Computed values

When the etch step Cl2(g) → Cl (held as an anion, near the surface but with no covalent bond to it) + Cl (on the site's own Si and its neighbour Ge), with the surface's Si-Ge (the named bond) parted (the first reaction of Cl2 near the Si-Ge dimer bond of (*Ge)(*GeCl)(*Si)SiCl) on Si0.5Ge0.5(100)-(2×1), with one Cl on each dimer atom (1.22 nm² cell) is calculated with transition-state theory on rev-vdW-DF2//r²SCAN+rVV10 (remark: r2SCAN+rVV10 missed its lab check on barriers; another bond may react more easily; one random arrangement of the alloy), the log10 of the rate of crossing the barrier in s⁻¹ (from the gas at 1 Torr, per free site, 25 °C) is -2.5, the log10 of the rate of crossing the barrier in s⁻¹ (from the gas at 1 Torr, per free site, 250 °C) is -0.4, the log10 of the rate of crossing the barrier in s⁻¹ (from the gas at 1 Torr, per free site, 600 °C) is 0.9, the log10 of the rate constant of crossing the barrier in s⁻¹ (from the adsorbed state, 25 °C) is 4.5 and the log10 of the rate constant of crossing the barrier in s⁻¹ (from the adsorbed state, 250 °C) is 7.7.
We ran PBE0-D3(BJ)//ωB97X-D3(BJ) on the gas-phase dissociative ionization e⁻ + AsH3 → AsH2 + H⁺ + 2 e⁻ and found that its thermochemical threshold energy at 0 K is 16.67 eV.
We ran RPBE on r²SCAN geometries on Al on a lattice site (Al_Ti) in Ti (titanium) (#194) (remark: not checked against measurements) and found that its solution energy (against bulk Al) is -0.87 eV.
When an O vacancy in amorphous In-Ga oxide (In:Ga = 1:1) (180-atom sample no. 8) is calculated with HSE06 (relaxed in HSE06) + transition-state theory with r²SCAN prefactors (remark: a learned potential made the glass; not checked against measurements), the log10 of the defect's diffusivity in cm²/s (at 100 °C, Fermi level at the conduction band minimum, with trapping at charge 0) is -23.3, the log10 of the defect's diffusivity in cm²/s (at 200 °C, Fermi level at the conduction band minimum, with trapping at charge 0) is -18.7, the log10 of the defect's diffusivity in cm²/s (at 300 °C, Fermi level at the conduction band minimum, with trapping at charge 0) is -15.7 and the log10 of the defect's diffusivity in cm²/s (at 400 °C, Fermi level at the conduction band minimum, with trapping at charge 0) is -13.7.
We ran r²SCAN+rVV10 on a free-standing (100) film of 8 cation layers cut from polar orthorhombic (Pca21) ZrO2 (polar axis c, bare) (remark: not checked against measurements) and found that its surface energy (mean of both faces) is 1.77 J/m², its energy relative to the bulk monoclinic (P21/c) phase is 391.0 meV per cation, its energy of the crystal that it was cut from relative to the bulk monoclinic (P21/c) phase is 34.8 meV per cation and its magnitude of the difference between its faces' vacuum levels is 0.00 eV.
We ran hybrid DFT (HSE06) on O-site N in amorphous In-Ga mixed oxide ([In]:[Ga] = 1:2) (mean over 3 sites with 4 Ga around the defect's anion, Fermi level at the conduction band minimum, against ½N2 and ½O2) (remark: a learned potential made the glass; not checked against measurements, and a related check on crystals missed) and found that its formation energy (charge -1) is 3.71 eV.
When a single absorbed water molecule in amorphous In2O3 (as H2O or 2 OH) (at a site beside a void where it rests at charge 0 as two hydroxyls, with O bonded to In at 2.16 Å, In at 2.29 Å, In at 2.31 Å, and O bonded to In at 2.12 Å, In at 2.24 Å, In at 2.63 Å, Fermi level at the conduction band minimum, against water vapour) is calculated with HISS (remark: a learned potential made the glass; not checked against measurements, and a related check on crystals missed; without dispersion; one site in one model), the formation energy (charge 0) is -1.75 eV.
We ran HSE06 (relaxed in HSE06) on H interstitial in 2:1:1 (In:Ga:Zn) amorphous In-Ga-Zn oxide (structure 4, 171 atoms per cell, E_F = E_C, μ = ½E(H2)) (remark: a learned potential made the glass; the activation energy is too high, to judge by measurements) and found that its lowest formation energy plus long-range migration barrier (charge +1) is 0.00 eV.
We ran rev-vdW-DF2 on NbCl adsorbed on the (10-12) facet of NbSi2 with Si as the terminating layer and found that its net Bader charge on the adsorbate is 0.50 e, its work function change on adsorption (one adsorbate per 1.53 nm²) is 0.19 eV and its highest harmonic wavenumber of the adsorbate is 383 cm-1.
We ran r²SCAN+rVV10 on tetragonal (P42/nmc) ZrO2 with N on 1.56% of the anion sites and F on 1.56% of the anion sites (stress-free, Zr32O62NF cell) and found that its mean Bader charge of Zr is 2.69 e, its mean Bader charge of O is -1.35 e, its mean Bader charge of N is -1.69 e and its mean Bader charge of F is -0.82 e.
When a C atom (bonded to 4 Si at 1.85 to 1.90 Å; 3.2 Å from the defect's centre; 1.4 Å into the 4H-SiC from the interface at the Si face (0001) of 4H-SiC) at Si on C's site (charge 0; 1.1 Å into the 4H-SiC from the interface at the Si face (0001) of 4H-SiC) in a stack of 4H-SiC/SiO2 heterostructure formed on the polar faces is calculated with HSE06 ΔSCF (remark: atoms' shifts narrowly missed their lab check; one small model of the interface), the core-level C 1s binding-energy shift (relative to the mean line inside the 4H-SiC without the defect) is -0.07 eV.
We ran PBE0-D3(BJ) on the gas-phase reaction SiH2Br2 → SiH2Br + Br (remark: not checked against measurements) and found that its reaction enthalpy at 298 K is 375.6 kJ/mol and its reaction entropy at 298 K and 1 bar is 139 J/(mol K).
When the gas-phase dissociative electron attachment e⁻ + C2HF3 → C2F3⁻ + H (parent molecule: trifluoroethylene) is calculated with B2GP-PLYP-D3(BJ)//ωB97X-D3(BJ) (remark: not checked against measurements), the thermochemical threshold energy at 0 K is 2.66 eV.
When the gas-phase reaction TaBr4 → TaBr3 + Br is calculated with PBE0-D3(BJ) (remark: a ground state's spin is unsure), the bond dissociation enthalpy at 298 K is 368.9 kJ/mol and the reaction entropy at 298 K and 1 bar is 148 J/(mol K).
We ran CCSD(T)//PBE0-D3(BJ) on the gas-phase reaction TiH(NMe2)3 → Ti(NMe2)3 + H (remark: not checked against measurements) and found that its bond dissociation enthalpy at 298 K is 299.2 kJ/mol.
We ran ωB97M(2)//PBE0-D3(BJ) on the gas-phase reaction ZrH(OMe)3 → ZrH(OMe)2 + OMe (remark: not checked against measurements) and found that its bond dissociation enthalpy at 298 K is 498.7 kJ/mol.